{"compound": "amorphous In-Zn oxide (In:Zn = 1:3)", "system": "O atom (bonded to 1 In and 3 Zn; 1.64 Å from the defect) at interstitial H (charge +1; as a hydroxyl; nearest metals Zn at 2.1 Å, Zn at 2.4 Å, In at 2.6 Å, In at 2.7 Å and Zn at 2.7 Å)", "method": "HSE06 on r2SCAN geometries", "remark": "such values missed their lab check; a learned potential made the glass; includes a lasting rearrangement of the glass", "quadrupole coupling C_Q of ¹⁷O [MHz]": -3.87}
{"compound": "amorphous In-Ga-Zn-O (In:Ga:Zn = 4:2:3)", "system": "O atom (bonded to 1 In, 1 Ga and 1 Zn; 3.61 Å from the defect) at an O vacancy (charge 0; the missing O was bonded to 2 In and 1 Ga; nearest metals Ga at 1.6 Å, In at 1.8 Å, In at 1.9 Å, In at 3.1 Å and Ga at 3.3 Å)", "method": "HSE06 on r2SCAN geometries", "remark": "such values missed their lab check; a learned potential made the glass", "quadrupole coupling C_Q of ¹⁷O [MHz]": 4.87}
{"compound": "H3PO4-promoted aqueous-phase hydrolysis of the Si-N linkage in the Si(NH2)3-NHCH3 cluster representing SiCN", "system": "3 additional explicit waters, etchant concentration 1 mol/L, associative mechanism, alternative to the lowest-energy path located", "method": "r2SCAN-D4/SMD//B3LYP-D4", "remark": "this method missed its lab check; ωB97M-V's Si-N barriers are far below those from measured etch rates", "Gibbs energy barrier at 25 °C (largest rise from the reactants or any minimum reached first) [kJ/mol]": 48.7}
{"compound": "GaAl7N8", "space_group": "Cm", "system": "P on N's site, an ordered alloy, on the 2a site with 3 Al + 1 Ga neighbours at a mean 1.91 Å", "method": "r2SCAN with HSE06 band edges", "remark": "a further charge may be stable", "highest stable charge [e]": 6, "lowest stable charge [e]": 0.00}
{"compound": "polar orthorhombic (Pca21) Hf0.5Zr0.5O2 with La on 6.25% of the cation sites, compensating vacancies on 1.56% of the O sites and uncompensated vacancies on 3.12% of the O sites", "system": "stress-free, one quasi-random Hf15Zr15La2O61 cell, single domain, axis 1 the long one and 3 along the polarization as counted from fluorite", "method": "GGA-PBEsol", "remark": "not checked against measurements; the gap is narrow, which makes responses unsure", "elastic constant C44 [GPa]": 81, "elastic constant C55 [GPa]": 76, "elastic constant C66 [GPa]": 106}
{"compound": "an adatom of F on free-standing monolayer phosphorene", "method": "HSE", "remark": "not checked against measurements", "formation energy when neutral (from F2 gas) [eV]": -1.88}
{"compound": "regular Si-Si bond with added H near the interface of Si4O5N2 on Si(001)", "system": "located in Si, interface 1 at a distance of 1.0 Å", "method": "HISS", "remark": "one site in one model; the defect moves or rebonds away from this site; not checked against measurements", "binding energy (positive if bound) relative to a free H atom (charge 0 before and after) [eV]": 1.51, "binding energy (positive if bound) relative to a free H atom (Fermi level at the CBM of Si) [eV]": 1.51}
{"compound": "amorphous Ga-Zn oxide (Ga:Zn = 1:1)", "system": "O atom (bonded to 2 Ga and 1 Zn; 3.41 Å from the defect) at an O vacancy holding one H (charge +1; as H on metal; the missing O was bonded to 2 Ga and 2 Zn; nearest metals Zn at 1.6 Å, Zn at 1.9 Å, Ga at 3.1 Å, Zn at 3.1 Å and Ga at 3.2 Å)", "method": "r²SCAN", "remark": "not checked against measurements; a learned potential made the glass; includes a lasting rearrangement of the glass; without the cell's charged background, about 0.2 eV higher per unit of positive charge; with the core hole its sign may differ", "initial-state O 1s binding-energy shift (relative to its element's mean in the defect-free film) [eV]": 0.01, "initial-state O 1s binding-energy shift (relative to the same atom without the defect) [eV]": -0.04}
{"compound": "gaseous GeCl2(OtBu)⁻", "system": "singlet, anion of: (tert-butoxo)dichlorogermanium", "method": "ωB97X-D3(BJ)", "Hirshfeld charge on the Ge atom [e]": 0.13, "Hirshfeld charge on each Cl atom [e]": -0.37, "Hirshfeld charge on the tert-butoxo ligand [e]": -0.41}
{"compound": "the asymmetric 35.4° grain boundary (1 -4 1)/(-11 -4 5) (Σ27) in L12 Al3Lu", "method": "GGA-PBEsol", "remark": "not checked against measurements", "grain boundary energy [J/m²]": 1.07}
{"compound": "CoSi2", "space_group": "Fm-3m, no. 225", "system": "suspended (111)-oriented film, 1.74 nm in thickness,, 17 atomic planes thick, silicon outermost on each side, initially 1.53 Å from the silicon plane beneath, conduction along [10-1] at 300 K, decomposed by atomic-sphere weights", "method": "r²SCAN", "share of the ballistic conductance (layer 7 from the top, Si) [%]": 2.0, "share of the ballistic conductance (layer 8 from the top, Si) [%]": 1.9, "share of the ballistic conductance (layer 9 from the top, Co) [%]": 15.6}
{"compound": "amorphous InGaZnO4 (cooled at 270 K/ps)", "system": "O atom (bonded to 3 In and 1 Ga; 2.68 Å from the defect) at interstitial H (charge -1; as H on metal; nearest metals Ga at 1.6 Å, Ga at 2.3 Å, In at 2.5 Å, Ga at 3.0 Å and Ga at 3.2 Å)", "method": "r²SCAN", "remark": "such values missed their lab check; a learned potential made the glass; usually not the lowest form at this charge", "quadrupole coupling C_Q of ¹⁷O [MHz]": -3.01, "field-gradient asymmetry η": 0.71}
{"compound": "Cl-covered Si(001)-2×1", "system": "band of the antisymmetric Si-Cl stretch of Cl bonded to Si (2 modes per cell) at the reacting site after the step SiCl2(g) + Cl* → SiCl3* (at a surface Ge atom next to Ge), 2.4 nm² cell", "method": "GGA-PBEsol", "remark": "not checked against measurements; the product may have lower forms; rough, from few k-points", "infrared intensity (per cell, summed over both in-plane directions) [km/mol]": 240}
{"compound": "TS2 of the aqueous Si(OSiH3)3-OH + F⁻ reaction (Si–O cleavage, cluster model of SiO2)", "system": "3 further explicit waters, etchant at 1 mol/L, associative path; at this point: Si-O breaks and H transfer", "method": "ωB97M-V/SMD//B3LYP-D4", "Si-O Wiberg bond order (bond to the leaving group)": 0.04, "intrinsic atomic orbital charge on the central Si [e]": 1.99, "intrinsic atomic orbital charge on the leaving O [e]": -0.85}
{"compound": "bare Ir(111) surface", "system": "C atom (in C6H18N3Si; bonded to 3 H and N; C-N 1.48 Å; one of 5 alike) of reacted SiH(NMe2)3 (split into C6H18N3Si (on Ir) and H (on Ir)), θ = 0.98 nm⁻²", "method": "PBEsol ΔSCF on r2SCAN+rVV10 geometries", "remark": "its lab check passed, but had no case like this; other products may be lower", "core-level C 1s binding energy (from the Fermi level, calibrated to one measured line) [eV]": 285.38}
{"compound": "O vacancy near the interface of SiO2 on Si0.75Ge0.25(110) strained to Si", "system": "at a depth of 0.6 Å in amorphous SiO2 from interface 2, 2-fold coordinated by Si", "method": "HSE", "remark": "one site in one model; one charge is only metastable; not converged with the cell's size; this method missed its lab check", "vertical level above valence band of Si0.75Ge0.25 (charge +2 to +1) [eV]": 0.03, "relaxation energy after the vertical transition (charge +2 to +1) [eV]": 0.25, "mass-weighted displacement ΔQ between the charge states (+2/+1) [amu^½ Å]": 2.4}
{"compound": "adsorption layer of N(CH3)2 on the (021) facet of TiSi2 (C49 phase, silicon termination, cell edges a < c < b)", "system": "supercell area of 1.36 nm²", "method": "RPBE//rev-vdW-DF2", "remark": "not checked against measurements", "mean formation energy per adsorbate (0.7 per nm², against CH4(g), NH3(g) and H2(g)) [eV]": 1.90, "mean formation energy per adsorbate (1.5 per nm², against CH4(g), NH3(g) and H2(g)) [eV]": 1.95, "mean formation energy per adsorbate (2.2 per nm², against CH4(g), NH3(g) and H2(g)) [eV]": 2.05, "mean formation energy per adsorbate (2.9 per nm², against CH4(g), NH3(g) and H2(g)) [eV]": 2.14, "mean formation energy per adsorbate (3.7 per nm², against CH4(g), NH3(g) and H2(g)) [eV]": 2.28, "mean formation energy per adsorbate (4.4 per nm², against CH4(g), NH3(g) and H2(g)) [eV]": 2.43}
{"compound": "reaction Al(iPr-amd)* → Al* + iPr-amd* on Co(0001)", "system": "iPr-amd: N,N'-diisopropylacetamidinate", "method": "harmonic transition-state theory on optB88-vdW//rev-vdW-DF2", "remark": "the same calculation in rev-vdW-DF2 missed its lab check on barriers; DFT didn't follow the whole path", "log10 of the forward rate constant in s⁻¹ (200 °C)": -4.6, "log10 of the forward rate constant in s⁻¹ (300 °C)": -1.9, "log10 of the forward rate constant in s⁻¹ (400 °C)": 0.0, "log10 of the backward rate constant in s⁻¹ (300 °C, per site at unit coverages)": 9.4}
{"compound": "4H-SiC", "system": "rhodium interstitial (Rh_i), overall spin moment 1 μB when the defect charge is +2, 2 μB when it is +1", "method": "HISS + one-dimensional multiphonon theory with HSE06 coupling", "remark": "the spin is unsure; the carrier changes its orbital on the way; from an extrapolated curve; such values missed their lab check badly, and real capture can be far faster", "direct multiphonon capture cross-section at 300 K (hole capture at charge +1) [cm²]": 2.3e-20}
{"compound": "amorphous SiO2 with 4.1×10¹⁴ OH/cm²", "system": "reaction O-H* + Mo(NMe2)4 → O-Mo(NMe2)3* + HNMe2 (Mo(NMe2)4 = tetrakis(dimethylamido)molybdenum), surface cell area 1.45 nm²", "method": "ωB97M-V//r2SCAN+rVV10", "remark": "not checked against measurements; a structure isn't fully relaxed; one patch of a glass that a learned potential made; the slab has a lower form", "reaction energy (from the separated reactants to the adsorbed products) [eV]": -1.89, "desorption energy of the gaseous product [eV]": 0.60}
{"compound": "porous methylated silica glass (SiCOH) containing two CH3 groups per three Si (modeled by Si27C18O45H54)", "system": "one HF molecule, at the bottleneck of one simulation cell, centered 2.25 Å from the nearest atom of the unperturbed glass, shortest guest–host contact F···H 2.40 Å", "method": "r2SCAN on r2SCAN+rVV10 geometries", "remark": "not checked against measurements; the glass is a bond-switching model; the top is approximate, as no saddle converged", "barrier to permeation (highest point of the easiest path through the glass, relative to the free gas) [eV]": -0.19, "barrier to diffusion (highest point of the easiest path through the glass, relative to the lowest site) [eV]": 0.23}
{"compound": "PtAl", "space_group": "P2_13, no. 198", "method": "RPBE", "remark": "not checked against measurements", "Schottky defect formation energy per formula unit (defects far apart) [eV]": 2.88, "antisite pair formation energy (defects far apart) [eV]": 3.56, "Pt Frenkel pair formation energy (defects far apart) [eV]": 5.10, "Al Frenkel pair formation energy (defects far apart) [eV]": 6.18}
{"compound": "the gas-phase dissociative ionization e⁻ + ClO2 → ClO⁺ + O + 2 e⁻", "method": "PBE0-D3(BJ)//ωB97X-D3(BJ)", "remark": "not checked against measurements", "thermochemical threshold energy at 0 K [eV]": 13.36}
{"compound": "Ti", "space_group": "P6_3/mmc, no. 194", "system": "randomly distributed H interstitials, mean over directions with stationary atoms, 12.0 defects for every 100 sites of the host lattice", "method": "PBEsol + Kubo-Greenwood", "remark": "not checked against measurements; the extrapolation to zero broadening is over 20% unsure", "residual resistivity [μΩ cm]": 46.7, "residual resistivity per defect concentration [μΩ cm per % of sites]": 3.9}
{"compound": "monoclinic HfO2", "space_group": "P2_1/c, no. 14", "system": "gold interstitial (Au_i), global-minimum configuration found for each charge state", "method": "r²SCAN", "remark": "not checked against measurements", "transition level above valence band (+3/+1) [eV]": 1.42, "pressure coefficient of the transition level's height above the valence band (+3/+1) [meV/GPa]": -7, "pressure coefficient of the transition level's depth below the conduction band (+3/+1) [meV/GPa]": 13}
{"compound": "(110)-oriented MgF2 surface", "system": "reaction Mg* + 2 F* + 2 HBr(g) → Mg vacancy + MgBr2(g) + 2 HF(g) at a top Mg atom (originally bonded to 5 F), 1.58 nm² supercell", "method": "HSE06-D3(BJ)//r2SCAN+rVV10", "remark": "r2SCAN+rVV10 missed its lab check on which materials etch", "overall reaction energy per atom removed [eV]": 5.20}
{"compound": "Zr(NMe2)4 adsorbed on bare Cu(111)", "system": "coverage 0.67 per nm², intact", "method": "r2SCAN+rVV10", "remark": "this method missed its lab check", "adsorption energy (negative if bound) [eV]": -2.12}
{"compound": "the gas-phase dissociative electron attachment e⁻ + SeCl3 → SeCl2⁻ + Cl", "method": "B2GP-PLYP-D3(BJ)//ωB97X-D3(BJ)", "remark": "not checked against measurements", "thermochemical threshold energy at 0 K [eV]": -1.40}
{"compound": "a free-standing (010) film of 6 cation layers cut from monoclinic (P21/c) ZrO2", "system": "with 2 × (O replaced by 2 F) on each face per 27 Å² cell", "method": "r2SCAN+rVV10", "remark": "not checked against measurements", "change from the bulk in the spacing between cation layers 1 and 2 (counted from the surface, mean of both faces) [%]": 0.8, "change from the bulk in the spacing between cation layers 2 and 3 (counted from the surface, mean of both faces) [%]": 0.1, "change from the bulk in the spacing between cation layers 3 and 4 (counted from the surface, mean of both faces) [%]": 0.1}
{"compound": "beta-Si3N4", "system": "platinum interstitial (Pt_i), charge -1, spin 1/2, about C3h symmetry, nucleus: N with 3 Si at 1.74 to 1.77 Å, 2.55 Å from the atom with the most spin, mean of 3 alike", "method": "PBEsol on HSE06 geometries", "remark": "this charge is never the stable one", "isotropic ¹⁴N hyperfine coupling a [MHz]": 10.6, "axial ¹⁴N hyperfine coupling b (A∥ = a + 2b) [MHz]": 4.22, "quadrupole coupling eQVzz/h of ¹⁴N [MHz]": -1.42, "net spin on the atom (in its Voronoi cell) [electrons]": 0.082}
{"compound": "HgTaS2", "space_group": "R-3m, no. 166", "system": "cell and coordinates from the r²SCAN meta-GGA", "method": "r2SCAN + Boltzmann transport with a constant mean free path", "remark": "this method missed its lab check; without dispersion, so weakly bound layers or chains may lie too far apart; the lattice has imaginary phonons at 295 K in one or more functionals; so anisotropic that a polycrystal's value can lie far from the mean", "ordinary weak-field Hall coefficient at 295 K (negative if electron-like) (field along a) [×10⁻¹⁰ m³/C]": -2.23, "ordinary weak-field Hall coefficient at 295 K (negative if electron-like) (field along c) [×10⁻¹⁰ m³/C]": -3.65, "ordinary weak-field Hall coefficient at 295 K (negative if electron-like) (averaged over directions) [×10⁻¹⁰ m³/C]": -2.70}
{"compound": "an O vacancy near the interface of amorphous Al2O3 on amorphous InGaZnO4", "system": "0.4 Å into the amorphous Al2O3 from interface 2, total charge +1, reaction: H in the O vacancy → the vacancy + H on a nearby anion", "method": "HSE", "remark": "one path at one site in one model; the products have a lower arrangement; not checked against measurements", "reverse barrier [eV]": 0.60, "reaction energy (final less initial state) [eV]": 0.93}